DFT results

According to r2SCAN+rVV10, rucklidgeite (PbBi2Te4) (R-3m) has a mh* (ab plane) of 0.18 mₑ and a mh* (∥ c) of 1.3 mₑ. According to DFT (r2SCAN), GdPtSbO6 (P312) has a mh* (ab plane) of 3.4 mₑ and a mh* (∥ c) of 2.3 mₑ. At the DFT (r2SCAN) level, trigonal CsRh(SeO4)2 (P-3) shows a mh* (ab plane) of 15 mₑ. At the DFT (r2SCAN) level, orthorhombic Ag2BiSbS4 (Imma) shows a mh* (∥ c) of 0.22 mₑ, an effective mass of holes in the b direction of 0.77 mₑ and a mh* along a of 0.98 mₑ. At the r2SCAN+U level, monoclinic NiAu2InO6 (C2/c) shows an effective mass of holes in the b direction of 0.83 mₑ, a m* of holes at 10° from the a-axis of 9.5 mₑ and a mh at 10° to the (001) plane normal of 26 mₑ. According to DFT (r2SCAN), monoclinic K3NpO4 (P2/c) has a mh* (∥ c) of 7.9 mₑ. At the DFT (r2SCAN) level, rhombohedral Na4Y3ScO8 (R-3m) shows a mh* (ab plane) of 2.8 mₑ and a mh* (∥ c) of 4.0 mₑ. According to DFT (r2SCAN), monoclinic SnGe2O6 (C2/c) has a mh at 2° to the (001) plane normal of 1.9 mₑ, an effective mass of holes in the b direction of 5.3 mₑ and a m* of holes at 2° from the a-axis of 11 mₑ. According to r2SCAN+rVV10, trigonal RbSrInCl6 (P-31c) has a mh* (ab plane) of 23 mₑ and a mh* (∥ c) of 10 mₑ. According to r2SCAN+rVV10, C14H26N2O8 (C2) has a mh at 32° to the (001) plane normal of 4.5 mₑ, an effective mass of holes in the b direction of 9.3 mₑ and a hole effective mass along a direction 19° from [10−1] of 20 mₑ. According to r2SCAN+rVV10, trigonal Mg3Ge2O5(OH)4 (P31m) has a mh* (ab plane) of 3.0 mₑ. According to DFT (r2SCAN), CuHfF6 (C2/m) has a mh at 13° to the (001) plane normal of 20 mₑ.